First-principles data

We ran DD-r²SCAN on the (C_Si + H_i) complex in quartz (SiO2) (P3_221) (net spin 1 μB at charge 0 and 0 μB at charge -1, in a metastable form at charge 0) (remark: one charge is never the lowest (negative U); such values missed their lab check) and found that its relaxation energy (charge 0, from the geometry of charge -1) is 2.53 eV, its Huang Rhys factor (charge 0, from the geometry of charge -1) is 19, its effective phonon energy (charge 0, along the 0/-1 configuration coordinate) is 131 meV, its relaxation energy (charge -1, from the geometry of charge 0) is 3.28 eV, its Huang Rhys factor (charge -1, from the geometry of charge 0) is 30 and its effective phonon energy (charge -1, along the 0/-1 configuration coordinate) is 107 meV.
We ran RPBE//rev-vdW-DF2 on IrCl(CO)3* → IrCl(CO)2* + CO* on the (110) face of IrAl, Al/Ir-terminated, with 5.9 Cl nm⁻² preadsorbed (1.02 nm² cell) (remark: the surface itself rearranges; the layer rearranges into a higher form than its reference, and a lower one may exist; further bonds break past the saddle) and found that its energy of the transition state relative to the gas-phase reactant is 0.52 eV and its energy of the transition state less that on the clean surface, both relative to the gas is 1.95 eV.
We ran r²SCAN-D4//ωB97X-D3(BJ) on the product adduct in the gas-phase ligand-exchange reaction of InHCl2 with AlH3 to give InH2Cl and AlH2Cl (singlet) (remark: not checked against measurements) and found that its enthalpy at 298 K relative to the separated reactants is -202.9 kJ/mol.
When La-doped InGaZnO4 (R3m, 11.1% of Zn sites substituted, 1.4×10²¹ cm⁻³) (crystal with Ga and Zn in separate layers, periodic array of neutral dopants, at the undoped r2SCAN lattice, no spin-orbit coupling) is calculated with LAK on r²SCAN geometries (remark: not checked against measurements), the dopant scattering potential for electrons (rms matrix element times cell volume, between states 0.73 Å⁻¹ apart and 1.51 eV from the band edge) is 10 eV Å³.
When the (Mg_C + V_C) complex in diamond (C) (charge -2, spin 1, about D3d symmetry) is calculated with PBEsol on HSE06 geometries (remark: such values missed their lab check; not corrected for spin contamination), the zero-field splitting D (spin-spin part only) is 812 MHz and the size of the zero-field splitting E (spin-spin part only) is 0.00 MHz.
When the (Y_Zr + V_O) complex in ordered Hf0.5Zr0.5O2 (Pc) (on the O site with 1 Hf + 2 Zr neighbours at a mean 2.11 Å, net spin 1 μB at charge 0 and 0 μB at charge -1, in a metastable form at charge -1) is calculated with HSE06 hybrid DFT (remark: the pair isn't bound at some charges; such barriers missed their lab check, and real ones can be far lower), the classical capture barrier from the configuration-coordinate curves (electron capture at charge 0) is 0.03 eV and the Marcus capture barrier (electron capture at charge 0) is 0.02 eV.
We ran PBEsol on r²SCAN geometries on dissolved Na in TaN (P-6m2) (rich limits set by the pure elements or spontaneous vacancies, ignoring other compounds) (remark: not checked against measurements; a structure wasn't relaxed in its final electronic state) and found that its equilibrium activation energy of diffusion as an interstitial, from its most stable site (Ta-rich) is 10.01 eV and its equilibrium activation energy of diffusion as an interstitial, from its most stable site (N-rich) is 12.68 eV.
When Te_As in cubic ordered Ga0.875Al0.125As (F-43m) (an ordered alloy, on the 16e site with 4 Ga neighbours at a mean 2.46 Å, in the growth that favours it most, with chemical potentials relative to the elements of -0.89 eV for Te and -0.9 eV for As) is calculated with r²SCAN with HSE06 band edges (remark: not checked against measurements), the formation energy with Fermi level at valence band top (charge +1) is -0.29 eV and the formation energy with Fermi level in mid gap is 0.45 eV.
We ran RPBE ΔSCF on r²SCAN+rVV10 geometries on a Ta atom (bonded to 5 F, and to Ni of the surface) of intact adsorbed TaF5 on NiSi(010) (clean surface, Pnma indexing, b = shortest axis) (coverage 0.89 per nm²) (remark: its lab check passed, but had no case like this; the thin slab distorts; the surface is metastable, as it has a lower form; partly dissociated, with a bond stretched by over 18%; its calibration, in a metal, may not carry over; at best metastable, as a reacted form is lower; less sure for a transition metal in a compound) and found that its core-level Ta 4f7/2 binding energy (from the Fermi level, calibrated to one measured line) is 26.03 eV.
When a Si atom (bonded to 2 O at 1.62 to 1.63 Å, 1 N at 1.73 Å and 1 Si at 2.38 Å; 1.4 Å from the defect's centre; 0.5 Å into the amorphous SiO2 from the interface) at an O vacancy (charge 0; 0.4 Å into the amorphous SiO2 from the interface) in a stack of SiO2/Si3N4 interface is calculated with HSE06 hybrid DFT (remark: one small model of the interface), the intrinsic-atomic-orbital (IAO) charge of Si (ground state) is 1.23 e.
We ran LAK on r²SCAN geometries on an O atom (bonded to 2 In and 1 Zn; 3.33 Å from the defect) at interstitial H (charge -1; as a hydroxyl; nearest metals Zn at 2.5 Å, Zn at 2.6 Å, Zn at 2.7 Å, Zn at 2.8 Å and Zn at 2.9 Å) in a-In-Zn-O (cation ratio In:Zn = 1:2) (remark: such values missed their lab check; a learned potential made the glass; it may ionize in a larger cell; metals trap two of the electrons, and in HSE06 such forms are almost never as stable as charge +1; includes a lasting rearrangement of the glass) and found that its quadrupole coupling C_Q of ¹⁷O is 4.80 MHz.
When N replacing O near the interface of an amorphous HfO2 layer on amorphous InGa3Zn2O8 (1.5 Å into the amorphous InGa3Zn2O8 from interface 1, at a site bonded to 2 Ga + 1 Hf) is calculated with HSE06 hybrid DFT (remark: one site in one model), the net spin moment (charge state +3) is 2 μB, the length of the N atom's shortest bond, to O (charge state +3) is 1.220 Å, the intrinsic atomic orbital (IAO) charge of the N atom (charge state +3) is -0.47 e and the largest Hirshfeld spin of one atom, on N (charge state +3) is 0.85 μB.
We ran HISS on the (Mg_Si + Mg_Si) complex in 4H-SiC (on the hexagonal site of Si and the quasi-cubic site of Si, net spin 5 μB at charge +1 and 4 μB at charge 0, in a metastable form at charge 0) (remark: the spin is unsure; such values missed their lab check) and found that its relaxation energy (charge +1, from the geometry of charge 0) is 0.36 eV, its Huang Rhys factor (charge +1, from the geometry of charge 0) is 5.2, its effective phonon energy (charge +1, along the +1/0 configuration coordinate) is 61 meV, its relaxation energy (charge 0, from the geometry of charge +1) is 0.42 eV, its Huang Rhys factor (charge 0, from the geometry of charge +1) is 5.7 and its effective phonon energy (charge 0, along the +1/0 configuration coordinate) is 67 meV.
We ran one-shot HSE06 on r²SCAN+rVV10 orbitals and geometries on a slab model of the monoclinic HfO2 (101) surface (P21/c, free-standing, 3 cation layers) (bare) (remark: not checked against measurements; the film left that phase as it relaxed, and what it became depends on the search; the k-mesh can miss a band edge) and found that its ionisation energy (mean of both faces) is 9.84 eV and its theoretical band gap (counting any surface states) is 6.8 eV.
When Al(Me-amd)(CH3) dissociation on Al-terminated Ni2Al3(10-11) (Al(Me-amd)(CH3)* → Al(CH3)* + Me-amd*) (Me-amd: N,N'-dimethylacetamidinate) is calculated with rev-vdW-DF2 (remark: this method missed its lab check), the activation barrier from the adsorbed reactant is 0.79 eV.
We ran PBEsol on HSE06 geometries on Ta_i in alpha-Al2O3 (charge +2, spin 1/2, about Ci symmetry, nucleus: Al with 6 O at 1.80 to 2.01 Å, 2.9 Å from the atom with the most spin, mean of 2 alike) (remark: this charge is never the stable one; the isotropic part lacks core polarization) and found that its isotropic ²⁷Al hyperfine coupling a is 13.5 MHz and its axial ²⁷Al hyperfine coupling b (A∥ = a + 2b) is 0.65 MHz.
We ran RPBE on diffusion of the Al self-interstitial along the coincidence interface of NiAl(110) with O-terminated α-quartz SiO2(0001) (matched at 15:8 surface cells, rotated by 30°, SiO2 strained by 2.9% and 0.8%) (remark: the same calculation in r2SCAN missed its lab check; an idealized interface) and found that its migration barrier (along [001]) is 1.71 eV and its migration barrier (along [1-10]) is 2.00 eV.
We ran PBEsol ΔSCF on r²SCAN+rVV10 geometries on a Si atom (bonded to 3 Cl and Si, and to N of the surface; one of 2 alike) of intact adsorbed Si2Cl6 on pristine (0001) facet of β-phase Si3N4 (coverage 0.67 per nm²) (remark: its lab check passed, but had no case like this; the surface is metastable, as it has a lower form; partly dissociated, with a bond stretched by over 18%; at best metastable, as a reacted form is lower) and found that its core-level Si 2p3/2 binding energy (from the vacuum level of the adsorbate-free surface, calibrated to one measured line) is 107.61 eV and its core-level Si 2p3/2 binding-energy shift (relative to the substrate's own line) is 0.88 eV.
We ran r2SCAN meta-GGA on the (Y_Zr + V_O) complex in baddeleyite (ZrO2) (charge -1, on the O site with 3 Zr at 2.05 to 2.16 Å) (remark: such values missed their lab check, which had only other elements) and found that its initial-state Zr 3d binding-energy shift from the perfect crystal (one atom 2.7 Å from the defect's centre) is -0.80 eV, its initial-state Zr 3d binding-energy shift from the perfect crystal (one atom 2.9 Å from the defect's centre) is -0.56 eV, its initial-state Zr 3d binding-energy shift from the perfect crystal (one atom 3.4 Å from the defect's centre) is -0.25 eV and its initial-state Zr 3d binding-energy shift from the perfect crystal (one atom 4.1 Å from the defect's centre) is -0.27 eV.
We ran r²SCAN+rVV10 on the Ti adatom on freestanding monolayer 2H-WSe2 under 4% biaxial tensile strain (remark: depends on the cell's size; the same atoms are lower as another defect; such values missed their lab check) and found that its transition level above valence band (0/-1) is 1.33 eV, its transition level below conduction band (0/-1) is -0.22 eV and its transition level relative to the vacuum level (0/-1) is -4.07 eV.
When the gas-phase ion-pair formation e⁻ + GeMe3(dmp) → GeMe2(dmp)⁺ + CH3⁻ + e⁻ (dmp: 3-dimethylaminopropyl) is calculated with r²SCAN-D4//ωB97X-D3(BJ) (remark: not checked against measurements), the thermochemical threshold energy at 0 K is 7.40 eV.
When randomly placed S atoms on Rh sites in cubic Rh (Fm-3m) (5.8 per 100 lattice sites) is calculated with DFT (PBEsol) (remark: many defects may have changed form on relaxing), the shortest distance from S to the nearest S is 3.08 Å, the shortest distance from S to the nearest Rh is 2.26 Å and the shortest distance from Rh to the nearest Rh is 2.55 Å.
When the decomposition of adsorbed RhCl(CO)₂ to adsorbed RhCl(CO) and CO over Al/Rh-terminated RhAl(110) with 15.8 preadsorbed rhodium atoms per square nanometer (1.01 nm² of surface per periodic cell) is calculated with optB88-vdW//rev-vdW-DF2 (remark: the same calculation in rev-vdW-DF2 missed its lab check on clean surfaces' barriers; the surface itself rearranges; the clean surface's value is doubtful), the energy of the transition state less that on the clean surface, both relative to the gas is -0.70 eV.
We ran PBEsol on HSE06 geometries on Ag_Al in wurtzite AlN (P6_3mc) (charge -1, spin 1/2, about C3v symmetry, nucleus: N with 3 Al at 1.86 to 1.87 Å and 1 Ag at 2.14 Å, with the most spin) and found that its isotropic ¹⁴N hyperfine coupling a is 15.2 MHz, its axial ¹⁴N hyperfine coupling b (A∥ = a + 2b) is 15.3 MHz, its quadrupole coupling eQVzz/h of ¹⁴N is 3.06 MHz and its net spin on the atom (in its Voronoi cell) is 0.311 electrons.
We ran r2SCAN meta-GGA on cubic PtAl2 (Fm-3m) (fluorite-type structure, in shear on (110) along [1-10], other stresses relaxed) and found that its stiffness of the softest long-wavelength acoustic wave (at 10.5% shear strain) is 12.3 GPa.
We ran ωB97M-V/C-PCM//B3LYP-D4 on OH⁻/N(CH3)4⁺ attack on the Si–O bond of Si(NH2)3–OSiH3 (SiON cluster model) in water (3 further explicit waters, etchant at 1 mol/L, its parts already together, associative path) (remark: this method missed its lab check; the change with temperature is unreliable) and found that its log10 of the Eyring rate per bond in s⁻¹ (80 °C, 1 mol/L of preassociated etchant) is 2.6.
When defect complex V_O + 2 H near the heterointerface of an amorphous SiO2 film on amorphous InGaZnO4 (6.3 Å into the amorphous InGaZnO4 from interface 2) is calculated with HSE06 hybrid DFT (remark: one site in one model; an unsure charge correction; a lower structure may be missing; includes a wider rearrangement of the stack; its depth differs with its charge; not checked against measurements), the binding energy (positive if bound) relative to 2 free H atoms (charge +2 before and after) is 5.22 eV.
We ran HSE06 on r²SCAN geometries on an In atom (bonded to 5 O and 1 H; to 6 O without the defect; 2.22 Å from the defect) at an O vacancy holding two H (charge +2; as one H on metal and a hydroxyl; the missing O was bonded to 2 In and 1 Ga; nearest metals Ga at 1.8 Å, In at 2.3 Å, In at 2.9 Å, In at 3.7 Å and Ga at 3.7 Å) in a-In-Ga-O (cation ratio In:Ga = 1:1) (remark: such values missed their lab check, which had only other elements; a learned potential made the glass) and found that its quadrupole coupling C_Q of ¹¹⁵In is -314 MHz.
When near-interface Pt_Si–H complex in SiO2/Si(001) model 3 (3.4 Å into the Si from interface 1) is calculated with HISS (remark: one site in one model; shallow levels aren't counted; the passivant doesn't stay bonded at the defect), the stable charge with the Fermi level at the VBM of Si is 1 e and the stable charge with the Fermi level at the CBM of Si is -1 e.
We ran harmonic transition-state theory on RPBE//rev-vdW-DF2 on the reaction RuCp2* → Ru(cyclo[CCHCHCHCH])(Cp)* + H* on Ru(10-15) precovered with 8.9 CO per nm² (1.69 nm² cell) (remark: any barrier to entering the layer is left out; may be too fast, as any rise to the separated fragments isn't counted) and found that its log10 of the reaction probability per collision from the gas (300 °C, if the layer doesn't block it) is -37.9.
We ran rev-vdW-DF2 on subsurface nitrogen occupying an interstitial position in Cu(100) (the most weakly bound atom of an adsorbed layer of 5.1 N atoms/nm² (3 per cell), with the others left on the surface, most stable site up to 2.15 Å deep) (remark: this method missed its lab check on pure metals; reference state: metastable, as a structure with two adatoms bonded lies lower) and found that its energy relative to N on the surface is 0.88 eV.
We ran HSE06 on r²SCAN geometries on an O atom (bonded to 3 Ga; 3.73 Å from the defect) at interstitial H (charge +1; as a hydroxyl; nearest metals Ga at 2.4 Å, Ga at 2.5 Å, Ga at 2.7 Å, Ga at 3.1 Å and Ga at 3.4 Å) in amorphous Ga-Zn oxide (Ga:Zn = 5:1) (remark: such values missed their lab check; a learned potential made the glass; includes a lasting rearrangement of the glass) and found that its quadrupole coupling C_Q of ¹⁷O is 6.14 MHz.